Computed values

transition-state theory on r²SCAN+rVV10 predicts that MoCl5 adsorbed on amorphous SiO₂ film surface with an areal OH density of 4.1/nm² (supercell area 1.45 nm², p_gas = 10 Pa) (remark: not checked against measurements; one patch of a glass that a learned potential made; the slab has a lower form) has a log10 of the equilibrium fractional coverage by the intact molecule, ignoring reactions (250 °C) of -4.2.

transition-state theory on r²SCAN+rVV10 predicts that (ethylcyclopentadienyl)(pyrrolyl)ruthenium adsorbed on a full inhibitor layer of acetic acid (bound by AcOH + NH2* → C2H3O2* + NH3; 4.3 per nm²), less one molecule per cell, on non-crystalline Si₃N₄ with 4.3 surface NH₂ and 4.3 surface NH per square nanometer (supercell area 1.16 nm², p_gas = 10 Pa) (remark: not checked against measurements; one patch of a glass that a learned potential made; the slab has a lower form; with estimated vibrations) has a log10 of the equilibrium fractional coverage by the intact molecule, ignoring reactions (250 °C) of -4.8.

transition-state theory on optB88-vdW//r²SCAN+rVV10 gives H2O adsorbed on a full inhibitor layer of aniline (bound by aniline → C6H6N* + ½ H2; 1.9 per nm²) on clean ruthenium (0001) surface (supercell area 1.57 nm², p_gas = 10 Pa) (remark: r2SCAN+rVV10 missed its lab check on layers' densities and losses) a log10 of the equilibrium fractional coverage by the intact molecule, ignoring reactions (250 °C) of -4.9.